Simulation summary

* CH$_{3}$CCHC(CH$_{2}$)O* → CH$_{2}$C(O)CHC* + CH$_{3}$* on Al-terminated Ni$_{2}$Al$_{3}$(10$\bar{1}$1): optB88-vdW//rev-vdW-DF2 (remark: the same calculation in rev-vdW-DF2 missed its lab check) barrier height from the adsorbed reactant to the transition state 0.96 eV
* monoclinic HfO$_{2}$ in P2$_{1}$/c, P incorporated on the O sublattice, threefold-coordinated O site, charge state +1, P relaxed off-site into an interstitial–vacancy-like configuration, free-carrier scattering neglected, defect concentration 1×10²⁰ cm⁻³, directionally averaged: HSE06 (partly with r²SCAN force constants) + T-matrix and Boltzmann transport (remark: the same calculation in r2SCAN missed its lab check on dopants that give free carriers; the defect's scattering is probably a little low; the host's anharmonic force constants fit less well than usual) LTC at room temperature with a 20 nm boundary MFP 4.48 W m⁻¹ K⁻¹, LTC at room temperature with a 100 nm boundary MFP 6.54 W m⁻¹ K⁻¹, LTC at room temperature with a 1000 nm boundary MFP 8.96 W m⁻¹ K⁻¹
* NH$_{2}$/NH-terminated β-Si$_{3}$N$_{4}$(10$\bar{1}$0) (4.5 NH$_{2}$ nm⁻², 4.5 NH nm⁻²), band of the symmetric N-C stretch of CH3 bonded to N (3 modes per cell) at the reacting site after the step N-H* + Hf(NMe2)4 → N-Hf(NMe2)3* + HNMe2, 1.3 nm² per periodic cell: r²SCAN+rVV10 (remark: such values missed their lab check in r2SCAN+rVV10; the product may have lower forms) intensity-weighted average harmonic wavenumber 971 cm-1, harmonic freq. (deuterated, H → D) 837 cm-1
* adsorbed Al(CH$_{3}$)$_{3}$ splitting into adsorbed Al(CH$_{3}$)$_{2}$ and adsorbed CH$_{3}$ on the Al-terminated (100) facet of RuAl, precovered with 11.2 CO nm⁻², slab cell with a surface area of 1.07 nm²: RPBE//rev-vdW-DF2 (remark: the layer rearranges into a higher form than its reference, and a lower one may exist; an adsorbed state may be short-lived; the surface itself rearranges; the path may rise further; only an estimate, as no saddle converged) reverse reaction barrier with respect to separately adsorbed products 2.33 eV
* HNMe2 adsorbed on bare TaC(100), coverage 0.78 per nm², intact: rev-vdW-DF2 (remark: the same calculation in r2SCAN+rVV10 missed its lab check) adsorption energy (negative if bound) -1.30 eV
* an isolated pair of neutral Os and Ir atoms, lowest electronic state found, relative to the separate atoms: scalar-relativistic Hartree-Fock (remark: not checked against measurements; lacks spin-orbit coupling, which matters here) pair interaction energy at an interatomic distance of 1.8 Å 6.721 eV, pair interaction energy at an interatomic distance of 2 Å 2.188 eV
* zinc blende SiC, Cl incorporated on the C sublattice, q = +3: HSE06 (partly with r²SCAN force constants) + T-matrix (remark: not checked against measurements; the defect's scattering is probably a little low; a charged defect's resonance can depend on the cell's size; from a small supercell, whose images affect the defect strongly) lowest frequency of resonant phonon scattering, identified from phase shifts, sharp or broad 7.0 THz
* triclinic ordered GeSe$_{0.75}$S$_{0.25}$ in P$\bar{1}$, Si incorporated on the Se sublattice, atomically ordered alloy, substitution at the 2i Wyckoff site, 3 neighbouring Ge atoms, average site–Ge distance 2.57 Å: r²SCAN+rVV10 shortest Si–Ge bond length, q = +4 2.46 Å, Si dopant offset from the lattice site at q = +4 2.00 Å, shortest Si–Se bond length, q = +2 2.44 Å, Si dopant offset from the lattice site at q = +2 0.98 Å, shortest Si–Ge bond length, q = 0 2.46 Å, Si dopant offset from the lattice site at q = 0 0.20 Å